With binary-encounter-Bethe (BEB) theory on Hartree-Fock orbitals with an ωB97M-V threshold, we obtain for gaseous GeO2 (name: germanium dioxide) (remark: not checked against measurements) a total electron-impact ionization cross section at 200 eV of 4.66 Å², a total electron-impact ionization cross section at 500 eV of 2.86 Å² and a total electron-impact ionization cross section at 1000 eV of 1.76 Å². With binary-encounter-Bethe (BEB) theory on Hartree-Fock orbitals with an ωB97M-V threshold, we obtain for gaseous BH2F (name: fluoroborane) (remark: not checked against measurements) a total electron-impact ionization cross section at 200 eV of 2.86 Å², a total electron-impact ionization cross section at 500 eV of 1.79 Å² and a total electron-impact ionization cross section at 1000 eV of 1.11 Å². With binary-encounter-Bethe (BEB) theory on Hartree-Fock orbitals with an ωB97M-V threshold, we obtain for gaseous RuO3F2 (name: difluorotrioxoruthenium) (remark: not checked against measurements; its ionization threshold is unsure; Hartree-Fock's electronic state may differ from DFT's; spin-contaminated) a total electron-impact ionization cross section at 200 eV of 7.91 Å², a total electron-impact ionization cross section at 500 eV of 5.30 Å² and a total electron-impact ionization cross section at 1000 eV of 3.39 Å². With binary-encounter-Bethe (BEB) theory on Hartree-Fock orbitals with an ωB97M-V threshold, we obtain for gaseous GaF3(CO) (name: carbonyltrifluorogallium) (remark: not checked against measurements; its ionization threshold is unsure) a total electron-impact ionization cross section at 200 eV of 7.25 Å², a total electron-impact ionization cross section at 500 eV of 4.98 Å² and a total electron-impact ionization cross section at 1000 eV of 3.25 Å².